{"formula": "HF-induced splitting of SiF₃-OSiH₃ (SiO₂ model cluster) at its Si–O bond under aqueous conditions", "case": "no further explicit waters, etchant at 1 mol/L, associative path", "xc": "ωB97M-V/SMD//B3LYP-D4", "remark": "this method missed its lab check; no saddle was found, so a constrained structure stands in for it; in ωB97M-V/SMD it lies below a neighboring minimum, so is no barrier from that side", "free energy of the second transition state (Si–O bond breaking) relative to the isolated reactants at 25 °C [kJ/mol]": 17.8}
{"formula": "pristine β-Si₃N₄(0001)", "case": "surface Si atom (bonded to 3 N and H; 0.4 Å below the adsorbate-free surface's top heavy atom; one of 3 alike) beside intact adsorbed trisilylamine, coverage 0.67 per nm²", "xc": "PBEsol ΔSCF on r2SCAN+rVV10 geometries", "remark": "its lab check passed, but had no case like this; the surface is metastable, as it has a lower form; at best metastable, as a reacted form is lower", "Si 2p3/2 BE (vs. E_vac of the adsorbate-free surface, one-point calibration to experiment) [eV]": 106.86, "Si 2p3/2 binding energy shift relative to the substrate peak [eV]": 0.13}
{"formula": "an O vacancy with added F near the interface of amorphous HfO2 on amorphous Al2O3", "case": "5.0 Å into the amorphous Al2O3 from interface 1", "xc": "HISS", "remark": "one site in one model; shallow levels aren't counted", "q for E_VBM ≤ EF ≤ E_CBM in a-HfO₂ [e]": 1}
{"formula": "bare Mo(110)", "case": "band of the C-O stretch of CO bonded to W (2 modes per cell) at the reacting site after the step W(CO)6 → W(CO)5* + CO*, 1.1 nm² cell", "xc": "r2SCAN+rVV10", "remark": "not checked against measurements; the product may have lower forms", "infrared intensity I⊥ (per cell, field perpendicular to the surface plane) [km/mol]": 690}
{"formula": "(0001)-cut slab of B4 (wurtzite, P63mc) ZnO with 6 cationic layers and vacuum on both sides", "case": "2×2 cell, with 3 × (Cl⁻ added on the positive face and H⁺ added on the negative face) per 36 Å² cell", "xc": "r2SCAN+rVV10", "remark": "not checked against measurements", "avg. O bond length (O CN = 3, negative polar face) [angstrom]": 1.91, "average Bader charge of O bonded to 3 cations at the negative polar face [e]": -1.26, "avg. OH–cation bond length (CN 3, negative polar face) [angstrom]": 2.05, "⟨q_Bader⟩ for OH coordinated by 3 cations on the negative polar face [e]": -0.72}
{"formula": "KTaO₃ (perovskite, 8 f.u. cell, 2 Na in place of K)", "case": "one quasi-random cell, stress-free, space group P4/mmm, pseudocubic axes a ≤ b ≤ c, single domain at 0 K and fixed strain", "xc": "DFT-PBEsol", "remark": "the same calculation in r2SCAN+rVV10 missed its lab check; a very soft mode makes the permittivity uncertain along one axis; functionals disagree over twofold along one direction; the soft mode is very sensitive to the pseudopotentials", "average static dielectric constant": 399, "static dielectric constant ε0 in the a direction": 371, "b-axis static dielectric constant": 371, "static permittivity εc": 453}
{"formula": "wurtzite AlN containing 8.33 at.% iron relative to total cations", "case": "stress-free, one quasi-random Al44Fe4N48 cell, uniform polarization reversal through the layered hexagonal structure", "xc": "DFT-PBEsol", "remark": "the same calculation in r2SCAN+rVV10 missed its lab check; an electronic state is unsure; real films switch at far lower fields", "intrinsic coercive field for forward switching, from the steepest slope of the energy path [MV/cm]": 28.7, "Ec (intrinsic, max. path slope, backward) [MV/cm]": 29.0}
{"formula": "amorphous indium zinc oxide with an atomic In:Zn ratio of 1:5", "case": "O atom (bonded to 1 In and 3 Zn; 3.15 Å from the defect) at an O vacancy with one H 2.7 Å away (charge -1; as H on metal; the missing O was bonded to 4 Zn; the metals nearest to the vacant site are Zn at 1.6 Å, Zn at 1.7 Å, Zn at 1.7 Å, Zn at 2.8 Å and Zn at 3.1 Å)", "xc": "HSE06 on r2SCAN geometries", "remark": "such values missed their lab check; a learned potential made the glass; metals trap two of the electrons, and in HSE06 such forms are almost never as stable as charge +1", "¹⁷O C_Q [MHz]": 1.36}
{"formula": "am-Ga₂O₃", "case": "O atom (bonded to 3 Ga; 2.77 Å from the defect) at an O vacancy (charge +2; the missing O was bonded to 3 Ga; nearest metals Ga at 2.0 Å, Ga at 2.2 Å, Ga at 2.6 Å, Ga at 3.1 Å and Ga at 3.4 Å)", "xc": "DFT-r2SCAN", "remark": "such values missed their lab check; a learned potential made the glass", "¹⁷O C_Q [MHz]": 6.65, "asymmetry ηQ of the quadrupole coupling tensor": 0.27}
{"formula": "amorphous In-Zn oxide (In:Zn = 5:1)", "case": "O atom (bonded to 4 In; 3.81 Å from the defect) at interstitial H (charge +1; as a hydroxyl; nearest metals Zn at 2.3 Å, In at 2.4 Å, In at 2.4 Å, In at 2.6 Å and In at 3.7 Å)", "xc": "LAK on r2SCAN geometries", "remark": "such values missed their lab check; a learned potential made the glass", "¹⁷O C_Q [MHz]": 1.41}
{"formula": "single Zn atom adsorbed at an A-type, square-microfaceted step of Al(111)", "xc": "RPBE", "E_step − E_terrace (adatom at the lower step edge) [eV]": -0.507}
{"formula": "AlN(101̄0) surface with each top-layer Al capped by one OH and each top-layer N by one H", "case": "band of the rock of CH3 bonded to Si (mixed with the antisymmetric Si-C stretch of CH3 bonded to Si; the lower in wavenumber of 2 such; 2 modes per cell) at the reacting site after the step O-H* + SiMe3(NMe2) → O-SiMe3* + HNMe2, 0.9 nm² cell", "xc": "r2SCAN+rVV10", "remark": "the product may have lower forms", "intensity-weighted mean harmonic frequency [1/cm]": 749, "harmonic vibrational frequency upon H-to-D isotopic substitution [1/cm]": 613}
{"formula": "clean MgO(100) slab", "case": "C atom (bonded to 3 H and N; one of 4 alike) of intact adsorbed Zr(NEtMe)4, coverage 0.71 per nm²", "xc": "HSE06 ΔSCF on r2SCAN+rVV10 geometries", "remark": "not checked against measurements", "C 1s BE shift relative to the average over 4 C atoms with 3 H and one N neighbor in free Zr(NEtMe)4 molecules [eV]": -0.85}
{"formula": "iron cluster (n = 6) on a bare NiAl(110) substrate", "case": "lowest form found, unreacted with the surface", "xc": "r2SCAN+rVV10", "remark": "this method missed its lab check", "Eb = [n E_adatom/slab − E_cluster/slab − (n − 1) E_slab]/n [eV]": 0.34, "detachment energy of one atom to an isolated adatom [eV]": 0.58, "formation energy per metal atom (reference: bulk metal) [eV]": 0.99, "cohesive energy per atom of the adsorbed cluster, including its bonding to the surface, vs. free atoms (positive = bound) [eV]": 3.89, "energy to split into supported clusters of 4 and 2 atoms [eV]": 1.05, "energy to split into supported clusters of 3 and 3 atoms [eV]": 0.98}
{"formula": "cubic Ta", "sg": "Im3̄m, #229", "case": "substitutional Os on the Ta site at the 1/2⟨111⟩ edge dislocation, Burgers vector 1/2⟨111⟩, line along ⟨112⟩, glide plane (110), one defect per 8.0 Å of line", "xc": "RPBE on PBEsol geometries", "remark": "the same calculation in r2SCAN missed its lab check", "binding energy to the dislocation (positive = attractive) [eV]": 0.14}
{"formula": "2H-WSe2", "sg": "P63/mmc", "case": "O on Se's site next to interstitial H, 2H polytype, at the measured lattice, charge 0, C3v symmetry, atom: the defect's O, with 1 H and 3 W as neighbours", "xc": "DFT-r2SCAN", "remark": "a nearby empty level may soften the modes too much", "on-site IFC along the stiffest principal axis (rest of the lattice fixed) [eV/Å²]": 49.1, "on-site IFC (intermediate axis, other atoms fixed) [eV/Å²]": 11.7, "lowest eigenvalue of the single-atom Hessian (all other atoms frozen) [eV/Å²]": 11.5}
{"formula": "initially bare GaAs(110), after adsorbing 5.9 H per nm²", "case": "reaction H(g) → H(surface), 1.35 nm² cell", "xc": "RPBE//r2SCAN+rVV10", "remark": "r2SCAN+rVV10 missed its lab check on metals", "mean reaction energy between zero coverage and this coverage [eV]": -2.25}
{"formula": "SiH₂Cl₂* scission to SiHCl₂* + H* over Ni-terminated δ-phase Ni₂Si (100) (lattice axes b < a < c) carrying 2.9 preadsorbed PF₃ per nm²", "case": "1.05 nm² cell", "xc": "harmonic transition-state theory on rev-vdW-DF2", "remark": "this method missed its lab check on clean surfaces' barriers; the layer rearranges into a higher form than its reference, and a lower one may exist", "log10 of the reverse rate constant in s⁻¹ at 300 °C, per site at unit coverages": 9.3, "log10(sr) at 300 °C, with sr the reactive sticking coefficient without blocking by the layer": 0.0}
{"formula": "parallel-plate capacitor of wurtzite-type Al₀.₆₇Sc₀.₃₃N(0001) with both Pt(111) plates grounded", "case": "8 cation planes thick, ordered alloy with zigzag chains of the rarer cation, fcc Pt strained to fit the film, abrupt single-domain model, with Ru in place of the metal of the electrode's first plane at its top interface, polarized toward the top interface", "xc": "PBEsol on r2SCAN+rVV10 geometries", "remark": "not checked against measurements", "electric field in the film perpendicular to the interfaces (positive in the polarisation direction) [MV/cm]": 0.1}
{"formula": "HfZrO4", "sg": "Pc", "case": "S on O's site, on the O site with 2 Hf + 1 Zr neighbours at a mean 2.11 Å, net spin 0 μB at charge +4 and 1 μB at charge +3, in a metastable form at charge +4", "xc": "DFT-HSE06", "remark": "it has rearranged away from the named sites; one charge is never the lowest (negative U); the host also self-traps holes; such energies were too low in their lab check", "vertical optical ionization energy, hole to the valence band, initial charge state +4 [eV]": 3.70}
{"formula": "ligand-exchange pathway from ZrF₄ + SiH₂I₂ to ZrF₃I + SiH₂FI in the gas phase", "xc": "ωB97M-V//ωB97X-D3(BJ)", "remark": "not checked against measurements", "enthalpy of reaction at 298 K [kJ/mol]": -14.8, "reaction Gibbs free energy (T = 100 °C, p = 1 bar) [kJ/mol]": -20.9, "reaction Gibbs free energy (T = 200 °C, p = 1 bar) [kJ/mol]": -22.4, "reaction Gibbs free energy (T = 300 °C, p = 1 bar) [kJ/mol]": -23.9, "reaction Gibbs free energy (T = 400 °C, p = 1 bar) [kJ/mol]": -25.3}
{"formula": "elementary step SiH₂Cl₂* → SiH₂Cl* + Cl* on the Si-terminated (110) surface of Mo₃Si at a preadsorbed Si coverage of 8.9 nm⁻²", "case": "1.35 nm² cell", "xc": "harmonic transition-state theory on optB88-vdW//rev-vdW-DF2", "remark": "the same calculation in rev-vdW-DF2 missed its lab check on clean surfaces' barriers", "log10(k1/s⁻¹), forward step, T = 200 °C": 4.6, "log10(k1/s⁻¹), forward step, T = 300 °C": 5.8, "log10(k1/s⁻¹), forward step, T = 400 °C": 6.7, "log10 of the reverse rate constant in s⁻¹ at 300 °C, per site at unit coverages": 0.9, "log10 of the reaction probability per gas-surface collision at 300 °C": -5.3}
{"formula": "layered hexagonal (held flat) GaN with Zn on 8.33% of the cation sites and Zr on 8.33% of the cation sites", "case": "clamped to the wurtzite phase's (0001) plane at +2% biaxial strain, one quasi-random Ga40Zn4Zr4N48 cell", "xc": "r2SCAN+rVV10", "mean Bader charge on Ga atoms [e]": 1.69, "mean Bader charge on Zn atoms [e]": 1.13, "mean Bader charge on Zr atoms [e]": 2.32, "mean Bader charge on N atoms [e]": -1.70}
{"formula": "the gas-phase oxidative addition Pt(CH3)2(CO)2 + SiH2Cl2 → PtH(SiHCl2)(CH3)2(CO)2", "xc": "PBE0-D3(BJ)//ωB97X-D3(BJ)", "remark": "the same calculation in ωB97M-V missed its lab check on transition metals' reaction enthalpies", "enthalpy of reaction at 298 K [kJ/mol]": 8.4}